At the LAK on r²SCAN geometries level, a Ga atom (bonded to 4 O; 3.65 Å from the defect) at interstitial H (charge -1; as a hydroxyl; nearest metals Ga at 2.5 Å, Zn at 2.7 Å, In at 3.0 Å, In at 3.2 Å and Zn at 3.6 Å) in am-InGaZnO4 (remark: such values missed their lab check; a learned potential made the glass; metals trap two of the electrons, and in HSE06 such forms are almost never as stable as charge +1; includes a lasting rearrangement of the glass) shows a ⁷¹Ga quadrupolar coupling constant C_Q of -9.4 MHz.

According to DFT-r2SCAN, a Ga atom (bonded to 4 O; 3.29 Å from the defect) at an O vacancy holding two H (charge 0; as two H on metals; the missing O was bonded to 4 Ga; nearest metals Ga at 1.8 Å, Ga at 2.1 Å, Ga at 2.2 Å, Ga at 2.3 Å and Ga at 3.2 Å) in am-Ga2O3 (remark: such values missed their lab check; a learned potential made the glass) has a ⁷¹Ga quadrupolar coupling constant C_Q of 9.1 MHz and a quadrupolar asymmetry parameter η_Q of 0.53.